Calculated properties

interstitial Cu at the Σ13 (510)[001] symmetric tilt grain boundary in diamond-cubic Si, charge +1, one solute atom per 1.51 nm²
functional: GGA-PBEsol
remark: not checked against measurements; no finite-size charge correction
segregation energy from an interstitial site in bulk Si (negative if bound) (most stable site): -0.39 eV